A (100) slab of Pd1 S1 Se1 (space group Pca2₁) (8.8 Å film) was studied in PBE, where its average nearest-neighbor distance equals 2.285 Å, its slab thickness d between the centres of the outermost atoms equals 7.557 Å and its separation of the closest pair of atoms equals 2.231 Å. Within PBEsol, a (112̄0) slab of Ca1 Cd1 Sb2 Zn1 (space group P3m1) (6.8 Å film) is found to have an average nearest-neighbor distance of 2.777 Å, a slab thickness d between the centres of the outermost atoms of 5.173 Å and a separation of the closest pair of atoms of 2.652 Å.